Computed values

GaAu3 (Imm2, No. 44) / r²SCAN / Au 5d PDOS at EF (states/eV/Au atom): 0.099 / Ga 4s PDOS at EF (states/eV/Ga atom): 0.11 / Ga 4p PDOS at EF (states/eV/Ga atom): 0.35
Sn8AlLa2 (P4/mmm, No. 123) / r²SCAN / mean atoms-in-molecules (AIM) charge on La: 1.34 e / mean atoms-in-molecules (AIM) charge on Al: 0.87 e / mean atoms-in-molecules (AIM) charge on Sn: -0.45 e